Crystal & Case & Functional & Wiberg bond order from Zn to the ligand's amine N & Wiberg bond order from Zn to the ligand's alcohol OH & Wiberg bond order from Zn to hydroxide & Wiberg bond order from Zn to water \\
\hline
[Zn(C$_{2}$H$_{7}$NO)(OH)(H$_{2}$O)]+ in water & distorted tetrahedral, singlet, ligand bound by 1 alcohol OH and 1 amine N, protonated at coordinated alcohol O; ligand, in any protonation state: ethanolamine & ωB97M-V/SMD//B3LYP-D4 with no outer waters & 0.20 & 0.10 & 0.29 & 0.12 \\